Computed values

Task: estimate the DFT-LDA result for triclinic C10H10Au2Cl2N2S2 (P-1) (remark: doubtful).
Answer: hole mass (harmonic mean over directions) 5.518 m_e

Q: What does DFT (PBEsol) give for orthorhombic Cs2 I3 Tl1 (Immm)?
A: The hole mass (harmonic mean over directions) is 1.183 m_e.

Experimentally, unstrained SiC (4H, P63mc) has a hole mass of 1 m_e (300 K).
Task: estimate the DFT (PBEsol) result for 4H-SiC ([1-100]–[0001] shear strain: +3.6%).
Answer: hole mass (harmonic mean over directions) 0.617 m_e, energy relative to the unstrained cell 6.566 meV/atom and shear stress 5.657 GPa

Q: What does rSCAN give for an ultrathin sheet of I2 Pb1 (+0.5% in-plane biaxial strain)?
A: The hole mass (harmonic mean over directions) is 1.299 m_e, the energy relative to the unstrained cell is 0.188 meV/atom and the mean in-plane stress, positive in tension is 0.099 N/m.

Task: estimate the DFT (PBEsol) result for ZnGa2SnO6 (R3).
Answer: hole mass (harmonic mean over directions) 1.901 m_e

Q: What does r²SCAN+D3(BJ) give for monoclinic C2H6Zn (P21/c) (at 6 gigapascals)?
A: The hole mass (harmonic mean over directions) is 1.447 m_e.

Q: What does GLLB-SC give for triclinic S1 Se1 (P1) (ε_biax = +3% in the (001) plane) (remark: doubtful)?
A: The hole mass (harmonic mean over directions) is 1.021 m_e.

Q: What does rev-vdW-DF2 give for orthorhombic SiP (Cmc21)?
A: The hole mass (harmonic mean over directions) is 0.719 m_e.

Q: What does hybrid DFT (HSE06) give for SrCaSiO4 (Cmcm) (remark: doubtful)?
A: The hole mass (harmonic mean over directions) is 1.057 m_e.

Q: What does DFT (r2SCAN) give for rhombohedral Au1 N2 Nb1 (R-3m)?
A: The hole mass (harmonic mean over directions) is 0.117 m_e.

Q: What does DFT (PBEsol) give for rhombohedral In1 P1 S1 Zn1 (R3m)?
A: The hole mass (harmonic mean over directions) is 0.203 m_e.

Task: estimate the DFT (r2SCAN) result for BeLi2SiTe4 (I-42m) (remark: doubtful).
Answer: hole mass (harmonic mean over directions) 0.804 m_e